First-principles data

[r²SCAN] tetragonal BiCuIn2Se2 (I-4m2, no. 119): elastic constant C44 = 22.29 GPa, Poisson's ratio (Hill average) = 0.338, longitudinal speed of sound in a polycrystal = 3.401 km/s, transverse speed of sound in a polycrystal = 1.681 km/s, elastic Debye temperature = 183.1 K
[Stillinger-Weber (force field)] CdTe (P6422): elastic constant C44 = 5.79 GPa, Poisson's ratio (Hill average) = 0.410, longitudinal speed of sound in a polycrystal = 3.013 km/s, transverse speed of sound in a polycrystal = 1.175 km/s, elastic Debye temperature = 124.8 K; vs experiment: CdTe (F-43m): Poisson's ratio = 0.4; CdTe (cubic, F-43m): Debye temperature = 160 K; CdTe (zincblende, F-43m): longitudinal speed of sound = 3.4 km/s (300 K), transverse speed of sound = 1.7 km/s (300 K)
[MACE-MPA-0 (machine-learned potential)] tetragonal AsSeU (P4/nmm, no. 129): elastic constant C44 = 52.95 GPa, Poisson's ratio (Hill average) = 0.249, longitudinal speed of sound in a polycrystal = 3.866 km/s, transverse speed of sound in a polycrystal = 2.236 km/s, elastic Debye temperature = 264.3 K
[Stillinger-Weber (force field)] Zn4SSe2Te (R3m): elastic constant C44 = 30.58 GPa, Poisson's ratio (Hill average) = 0.320, longitudinal speed of sound in a polycrystal = 5.184 km/s, transverse speed of sound in a polycrystal = 2.668 km/s, elastic Debye temperature = 309.7 K